Simulation summary

According to r²SCAN, trigonal Cs3AmSb2O6 (P-3m1, #164) has an effective density of valence states at 300 K of 8.2e+20 per cm³, a distance to the next valence band of its spin of 0.00 eV and a distance to the valence top of the other spin of 1.58 eV. At the r²SCAN level, triclinic K2Pu3O8(SeO3)2 (P-1, #2) shows an energy above hull of 0.0 meV/atom, a cohesive energy of 4.87 eV/atom, a density of 5.60 g/cm³ and a formation energy with spin-orbit coupling of -2.234 eV/atom. According to r²SCAN, B2 MnZn has a mean Bader basin volume (Mn) of 13.2 Å³ and a mean Bader basin volume (Zn) of 15.0 Å³. According to r²SCAN+rVV10, hexagonal Rh2SbTe2 (P63/mmc, #194) has an interband ε2 (3 eV) of 13 and an interband ε2 (5 eV) of 6.1.